{"formula": "Ag2SnAsSe4", "sg": "P1", "case": "neutral As vacancy, 32-atom cell, from the pure elements", "xc": "r²SCAN", "remark": "doubtful: the cells may differ in a second way, such as a distortion that only some of them made, so their differences needn't come from the stated change", "energy of formation [eV]": 0.00}
{"formula": "tetragonal Ag2In3 intermetallic", "sg": "#127", "xc": "vdW-DF-cx", "remark": "doubtful: it includes the strain energy of another functional's geometry", "formation energy per atom [eV per atom]": 0.05}
{"formula": "tetragonal Ti4AgZn intermetallic", "sg": "#123", "xc": "PBEsol", "lowest Γ-point phonon frequency excluding acoustic modes (imaginary reported as negative) [cm^-1]": 94.83}
{"formula": "orthorhombic sodium lithium iodide (Na3LiI4)", "sg": "#65", "case": "v_Li (q = 0) center, 32-atom cell, from the pure elements", "xc": "PET-OMAD-S (machine-learned potential)", "energy of formation [eV]": 2.72}
{"formula": "tetragonal magnesium nickel silicide (MgNiSi)", "sg": "#139", "case": "Ge_Si center, 1 in 10", "xc": "PET-OMat-S (machine-learned potential)", "energy of substitution [eV]": 0.16}
{"formula": "orthorhombic zirconium scandium silicide (ZrSc7Si)", "sg": "#42", "xc": "MS-B86bl", "remark": "doubtful: it includes the strain energy of another functional's geometry", "formation energy per atom [eV per atom]": -0.08}
{"formula": "hexagonal cadmium mercury sulfide (Cd2HgS3)", "sg": "#186", "xc": "vdW-DF-cx", "calculated max. energy gap near EF [eV]": 0.577, "calculated HOMO-LUMO energy gap ΔEHL [eV]": 0.577}
{"formula": "Ag2SnTiS4", "sg": "Pmn21", "case": "(110) surface, 10.5 Å film", "xc": "r2SCAN+D3(BJ)", "ionisation energy [eV]": 5.69}
{"formula": "cubic Au7Bi intermetallic", "sg": "#225", "case": "Sn_Bi center, 1 in 4", "xc": "r²SCAN", "density of states within about 0.4 eV of the Fermi energy [states/eV per atom]": 0.319}
{"formula": "tetragonal Rh4Ni intermetallic", "sg": "#87", "xc": "optPBE-vdW", "density of states within about 0.4 eV of the Fermi energy [states/eV per atom]": 1.549}
{"formula": "tetragonal Ru6IrAg intermetallic", "sg": "#123", "case": "v_Ir (q = 0) center, 32-atom cell", "xc": "HSEsol", "density of states within about 0.4 eV of the Fermi energy [states/eV per atom]": 1.029}
{"formula": "tetragonal AcZnAsO(101)", "sg": "#129", "case": "7.6 Å film", "xc": "r²SCAN", "calculated smallest direct gap [eV]": 1.416}